formula & symmetry & system & method & remark & result \\
\hline
Nb$_4$Co$_5$Sb$_5$ & I-4 & - & HSE06 & - & calculated max. energy gap near E$_F$ 1.498 eV; calculated E$_{LUMO}$ − E$_{HOMO}$ 1.498 eV \\
Zr$_3$Ti$_2$Ag & P4/mmm & - & HSE06 & - & electronic density of states near the Fermi level (within about 0.4 eV) 0.833 states/eV per atom \\
InGeTe$_3$ & P-31m & - & PBEsol+D3(BJ) & - & calculated E$_{gap}$ 0.36 eV \\
Al$_3$NP$_2$ & P3m1 & neutral P-on-Al antisite (site 1 of 6), 48-atom cell & LAK & doubtful & net magnetic moment of the simulation cell (spin only) 0.125 Bohr magnetons; largest local magnetic moment (spin contribution) 0.032 Bohr magnetons \\
Ca$_5$Ag$_2$Al & Fmmm & neutral missing Al atom, 32-atom cell, from the pure elements & r²SCAN+SOC & doubtful: it includes the strain energy of another functional's geometry & E$_f$ 1.13 eV \\
rock-salt zinc(II) oxide & - & Zr-on-Zn substitution, 1 in 27 & r2SCAN & - & cell length a 4.315 angstrom; average of the 6 shortest interatomic distances from the doping site 2.112 angstrom; relative change in volume per atom 3.357 % \\
Ta$_2$NbV$_2$N$_5$ & P3m1 & - & PBEsol+DMFT & - & max. long-lived d moment (PM state) 0.085 Bohr magnetons; largest equal-time local magnetic moment of any d shell 1.684 Bohr magnetons \\
Sn$_3$Ge$_2$S$_2$Se$_8$ & P-3m1 & Bi-on-S substitution, 1 in 6 & r²SCAN+D3(BJ) & - & electronic density of states near the Fermi level (within about 0.4 eV) 0.366 states/eV per atom \\
AgIn$_6$Au$_5$Sn$_3$ & P1 & Bi-on-In substitution (site 1 of 6), 1 in 12 & PBEsol & - & electronic density of states near the Fermi level (within about 0.4 eV) 0.354 states/eV per atom \\
Hf$_3$Ru$_2$Ni & P4/mmm & - & PBEsol & - & bulk modulus B 193 GPa \\
AgCd$_2$GaSe$_4$(010) slab & Cm & 10.4 Å film & SevenNet-0 (machine-learned potential) & - & surface energy σ 0.18 J m-2 \\
Ta$_2$Nb(10-10) slab & P-3m1 & 16.1 Å film & r2SCAN & doubtful: two programs disagree under PBEsol & absorptance of the freestanding film at 589 nm 23.29 % \\
CoBiAsO$_5$ & P-1 & Sb-on-Bi substitution, 1 in 4 & PBEsol & - & net magnetic moment of the simulation cell (spin only) 12 Bohr magnetons; largest local magnetic moment (spin contribution) 2.507 Bohr magnetons \\
Na$_2$LaYSe$_4$ & P2/m & neutral La interstitial, 32-atom cell, from the pure elements & r²SCAN+D3(BJ)-ATM & doubtful: it includes the strain energy of another functional's geometry & E$_f$ 0.45 eV \\
ZrAgAl(010) slab & Cmcm & 8.0 Å film & HSE06 & - & calculated E$_{gap}$ 0.00 eV \\
Ti$_3$AgS$_6$(11-20) slab & R-3 & 11.7 Å film & r2SCAN & - & electronic density of states near the Fermi level (within about 0.2 eV) 0.400 states/eV per atom \\
TaRh$_2$(001) slab & Cmcm & 3.9 Å film & HISS & - & calculated E$_{gap}$ 0.00 eV \\
Ti$_2$RhC & R-3m & neutral missing C atom, 28-atom cell & r2SCAN & - & mean outward NN displacement Δr around the defect 0.094 angstrom; maximum atomic displacement in the host lattice 0.096 angstrom \\
rhombohedral double perovskite Ba$_2$BiTaO$_6$ & - & La-on-Ta substitution, 1 in 4 & optB88-vdW & doubtful: the moment doesn't fit the electron count, so bands are partly filled on this k-mesh & net magnetic moment of the simulation cell (spin only) 1.427 Bohr magnetons; largest local magnetic moment (spin contribution) 0.122 Bohr magnetons \\
CaIrNiP$_2$(100) slab & I-4m2 & 5.9 Å film & TM & - & electronic density of states near the Fermi level (within about 0.2 eV) 0.535 states/eV per atom \\
Ti$_2$NbSi$_6$ & C222 & Bi-on-Si substitution (14-fold site), 1 in 24 & HSE06 & - & electronic density of states near the Fermi level (within about 0.4 eV) 0.239 states/eV per atom \\
MgFe6Ge4 & R-3m & (0001) surface, 6.5 Å film & PBEsol & - & workfunction 4.84 eV \\
Rb$_2$NaP & P6$_3$/mmc & - & r2SCAN & - & CBM effective mass 0.17 m₀ \\
WPt$_6$Ni & P4/mmm & neutral B interstitial defect, 32-atom cell & r2SCAN & - & maximum atomic displacement in the host lattice 0.115 angstrom \\